First-principles data

1. LiCuSe in P63/mmc, hexagonal: HSE06 hybrid DFT (remark: doubtful: it includes the strain energy of another functional's geometry) formation energy -0.77 eV/atom
2. InSiO3 in P-31m, trigonal: r2SCAN meta-GGA formation energy -2.17 eV/atom
3. Pd4NiAgSn2 in Pmmm: HSE06 hybrid DFT formation energy -0.44 eV/atom
4. Ba4SrMgN2Bi2 in Cmmm, orthorhombic: r2SCAN meta-GGA formation energy -0.96 eV/atom
5. TiVPb2S8 in P-3m1, trigonal: HSE06+D3(BJ) (remark: doubtful: it includes the strain energy of another functional's geometry) formation energy -0.63 eV/atom
6. NbRuCu4 in F-43m, cubic: r2SCAN meta-GGA formation energy -0.03 eV/atom
7. wurtzite-stannite Cu2MnGeSe4: r2SCAN meta-GGA formation energy -0.46 eV/atom
8. WCoGe in Pnma, orthorhombic: r2SCAN meta-GGA formation energy 0.07 eV/atom
9. Na2PbSiSe4 in I-42m: DFT (PBEsol) formation energy -0.71 eV/atom
10. Ti2CN in P3m1, trigonal: PET-OMat-S (machine-learned potential) formation energy -1.16 eV/atom
11. Sr2MnMoO6 in I4/m, tetragonal: RPA@r2SCAN (remark: doubtful: it includes the strain energy of another functional's geometry) formation energy -2.56 eV/atom
12. ScBr2I in C2/m, monoclinic: rev-vdW-DF2 formation energy -1.88 eV/atom
13. Ni6IrCo in P4/mmm: RPA@PBEsol (remark: doubtful: it includes the strain energy of another functional's geometry) formation energy 0.02 eV/atom
14. AuAg in P4/nmm, tetragonal: SCAN+rVV10 formation energy -0.04 eV/atom; vs experiment: Ag0.5Au0.5 (alloy, Fm-3m): formation enthalpy -0.95 kcal/mol (solid solution)
15. CsCrSe2 in R-3m, rhombohedral: r2SCAN meta-GGA formation energy -1.07 eV/atom
16. InGaCdO4 in R3m, rhombohedral: DFT (PBEsol) formation energy -1.55 eV/atom
17. CuInSbS4 in Imma: PBEsol+D3(BJ) (remark: doubtful: it includes the strain energy of another functional's geometry) formation energy -0.45 eV/atom
18. Pt2SSe in P-4m2: GAM formation energy -0.25 eV/atom
19. Sr2CuH6 in P-3m1, trigonal: SevenNet-0 (machine-learned potential) formation energy -0.35 eV/atom
20. Ba6Tc2N6O in R-3: r2SCAN meta-GGA formation energy -1.07 eV/atom
21. LaAuZn2Si in Imm2, orthorhombic: HSE06 hybrid DFT (remark: doubtful: it includes the strain energy of another functional's geometry) formation energy -0.59 eV/atom
22. LaZnPS in R-3m, rhombohedral: DFT (PBEsol) formation energy -1.18 eV/atom
23. CdMgS2 in I-42d, tetragonal: SCAN+rVV10 formation energy -1.24 eV/atom
24. GaSiP in R3m, rhombohedral: PET-OMat-S (machine-learned potential) formation energy -0.26 eV/atom